Compound  Space group  Case  Theory  Result
Be2MgP2  P-3m1  -  HSE06 with spin–orbit coupling  intrinsic σ/τ at 600 K 2.3e-05 ×10¹⁸ per Ω m s; intrinsic σ/τ at 900 K 0.0028 ×10¹⁸ per Ω m s
Ag2BaSSiTe3  Cm  n-type carriers  HSE06 with spin–orbit coupling  maximum PF/τ at 300 K with a Seebeck coefficient of at least 100 μV/K in magnitude 3.3 ×10¹⁰ W/(m K² s); maximum PF/τ at 600 K with a Seebeck coefficient of at least 100 μV/K in magnitude 15 ×10¹⁰ W/(m K² s)